Calculated properties

Q: What does HSE06 (relaxed in HSE06) give for vacant O site in amorphous In–Ga–Zn oxide (In:Ga:Zn = 2:3:1) (mean over samples) (remark: a learned potential made the glass; not checked against measurements)?
A: The long-range E_m from the lowest-energy site in the +2 charge state is 1.56 eV.

Task: estimate the r²SCAN+rVV10 result for isolated selenium adatom on an unsupported 2H-WSe2 monolayer.
Answer: equilibrium charge state at midgap 0.00 e

Task: estimate the r²SCAN ΔSCF result for an In atom (neighbours O at 2.14, 2.14, 2.17, 2.20 and 2.23 Å; nearest metal Zn at 3.13 Å; 2.63 Å from the defect) at interstitial H (charge +1; as a hydroxyl; nearest metals Ga at 2.3 Å, Ga at 2.4 Å, In at 2.6 Å, Ga at 3.0 Å and Ga at 3.0 Å) in amorphous InGaZnO4 (cooled at 3 K/ps) (remark: not checked against measurements; a learned potential made the glass; without the cell's charged background, about 0.2 eV higher per unit of positive charge).
Answer: ΔBE(In 3d) relative to the In mean in the defect-free film 0.58 eV

Task: estimate the HSE06 ΔSCF on r²SCAN+rVV10 geometries result for a surface O atom (bonded to H and 2 Al, and to Al of the adsorbate; donating 2 H bonds to O; 0.1 Å above the adsorbate-free surface's top heavy atom) beside intact adsorbed AlMe2Cl on α-Al2O3 (0001) (hydroxylated, bridging OH: 15.3 nm⁻²) (coverage 0.73 per nm²) (remark: its lab check passed, but had no case like this).
Answer: O 1s binding energy (referenced to the vacuum level of the adsorbate-free surface, calibrated to one measured line) 536.39 eV and O 1s BE shift from the substrate signal 2.23 eV

Q: What does r²SCAN give for the Al atom at a Σ9 [1-10] asymmetric tilt boundary with (111)/(-1-15) boundary planes in fcc Cu (substituting for Cu 1.2 Å from the boundary plane, one solute atom per 1.00 nm²) (remark: this method missed its lab check)?
A: The E_seg relative to a substitutional site in bulk Cu (negative if bound) is -0.03 eV.

Q: What does transition-state theory on r²SCAN+rVV10 give for the reaction B2H6 → B2H5* + H* (in which further bonds part too, opening one of the surface's Si-O bonds) on dried amorphous SiO2, with strained, exposed Si and 1.4 free OH per nm² (1.45 nm² cell, gas at 10 Pa) (remark: this method missed its lab check on sticking probabilities; one patch of a glass that a learned potential made; other bonds change too; the slab has a lower form)?
A: The log10 of the back-reaction rate constant in s⁻¹ at 250 °C is -3.3.

Task: estimate the r²SCAN+rVV10 result for the reconstructed clean β-Ga2O3(010) surface after adsorption of 10.2 HF molecules per nm² (1.37 nm² cell) (remark: a rebuilt layer, which a real surface needn't reach).
Answer: change in vacuum level on surface modification, aligned to the potential in the slab interior -0.38 eV

Q: What does optB88-vdW//r²SCAN+rVV10 give for the reaction C2H3O2* + H2 → AcOH + H* at a full inhibitor layer of acetic acid (bound by AcOH → C2H3O2* + ½ H2; 7.6 per nm²) on clean (0001) surface of ruthenium (1.57 nm² cell) (remark: r2SCAN+rVV10 missed its lab check on layers' densities and losses; includes a rearrangement of the surface)?
A: The activation energy from the adsorbed state is 1.50 eV.

Task: estimate the RPBE//rev-vdW-DF2 result for surface dissociation AlH2(N(CH3)2)* → AlH2* + N(CH3)2* on Al3Sc(111) with Al/Sc termination.
Answer: energy barrier for the surface reaction from the adsorbed initial state 0.84 eV and energy of the activated complex relative to the reactant in the gas phase -0.26 eV

Q: What does scalar-relativistic CCSD(T) give for the isolated neutral Ar–Fe diatomic system (lowest electronic state found, relative to the separate atoms) (remark: not checked against measurements)?
A: The interaction potential at an internuclear distance of 0.5 Å is 909.6 eV, the interaction potential at an internuclear distance of 0.6 Å is 523.1 eV, the interaction potential at an internuclear distance of 0.7 Å is 290.0 eV, the interaction potential at an internuclear distance of 0.8 Å is 167.2 eV, the interaction potential at an internuclear distance of 0.9 Å is 104.0 eV and the interaction potential at an internuclear distance of 1 Å is 69.22 eV.

Task: estimate the r²SCAN result for an O vacancy holding one H in amorphous In-Zn oxide (In:Zn = 5:1) (charge +1, with H bonded to Zn at 1.73 Å, In at 2.13 Å, In at 2.28 Å, and 2.69 Å from the nearest O) (remark: a learned potential made the glass; this method's wavenumbers just missed their lab check).
Answer: ω_max of H (harmonic) 1218 cm⁻¹ and q_Bader(H) -0.50 e

Q: What does r²SCAN give for orthorhombic Hf0.5Zr0.5O2 (Pbcn, nonpolar) doped with 6.25 cation% Nb and 3.12 anion% N (stress-free, one quasi-random Hf15Zr15Nb2O62N2 cell) (remark: not checked against measurements)?
A: The ΔE relative to the polar Pca2_1 phase is 33.8 meV per formula unit.